Formula  Symmetry  System  Functional  Remark  Eb to the dislocation (Eb > 0 attractive), EF − E_VBM = 0.14 eV [eV]  Eb to the dislocation (Eb > 0 attractive), EF − E_VBM = 0.73 eV [eV]
Si  Fd-3m, no. 227  Mg dopant on the Si lattice site at the Shockley partial with 30° between its line and Burgers vector, Burgers vector 1/6⟨112⟩, line along ⟨110⟩, glide plane (111), core structure: glide set, with its core atoms paired along the line, one defect per 15.4 Å of line  r2SCAN meta-GGA  this method missed its lab check  1.11  0.81